Computed values

Q: What does r²SCAN with HSE06 band edges give for the fluorine vacancy (VF) in yttrium oxyfluoride (Pnma, #62) (remark: further charges may be stable)?
A: The unpaired electron count at charge +1 is 0.00, the unpaired electron count at charge 0 is 1 and the unpaired electron count at charge -1 is 0.00.

Task: estimate the r²SCAN+rVV10 with HSE06 band edges result for fluorine incorporated on the selenium sublattice (FSe) in 1T-tin diselenide (P-3m1, #164).
Answer: (+/0) donor level above the valence band 1.28 eV and (+/0) donor level below the conduction band 0.02 eV

Q: What does HSE06 give for Ga on Sn's site next to K on Sn's site in α-SnO (P4/nmm)?
A: The net spin moment at charge 0 is 0 Bohr magnetons and the net spin moment at charge -2 is 0 Bohr magnetons.

Task: estimate the r²SCAN result for the (010) surface plane of La(CN2)F (Cmcm, #63) (F-terminated, with La, 2 N and 2 C beneath).
Answer: surface formation energy 0.72 J/m2

Q: What does r²SCAN+rVV10 give for the (10-1) surface plane of LiBa2GaS4 (lithium barium gallium sulfide) (P21/m, #11) (Li-terminated, with Ba beneath)?
A: The mean of the two principal surface stresses (tension positive) is 0.3 N/m.

Task: estimate the r²SCAN with HSE06 band edges result for samarium incorporated on the yttrium sublattice (SmY) in Y2ScInS6 (yttrium scandium indium sulfide) (R3, #146) (3a site at (0, 0, 0.5)) (remark: 4f levels left out).
Answer: (2+/0) transition level above the valence band 0.31 eV and (2+/0) transition level below the conduction band 2.34 eV

Task: estimate the r²SCAN+rVV10 with HSE06 band edges result for germanium on the sulfur site (GeS) in β-germanium disulfide (P21/c, #14) (4e (0.33, 0.03, 0.8), under optimal growth conditions for forming this defect).
Answer: defect formation energy at mid-gap 1.42 eV

Q: What does r²SCAN give for the (10-11) surface plane of Li2AgGe (lithium silver germanide) (R-3m, #166) (Li-terminated, with Ag and Ge beneath)?
A: The work function Φ is 3.59 eV.